LAK with a full core hole on r²SCAN geometries run on amorphous phase of InGaZnO4 (270 K/ps quench), O atom (neighbours Zn at 1.86 Å (which has 4 O), In at 2.08 Å (6 O), In at 2.08 Å (6 O)), defect-free, quenched sample 2, 1 eV broadening, energy scale calibrated to ZnO's measured peak (remark: not checked against measurements; a learned potential made the glass) finished: O K-edge XANES peak height (absolute cross section, peak 1 of 2) = 0.97 Mb, cross section at the 2nd of 2 maxima in the O K-edge NEXAFS = 0.74 Mb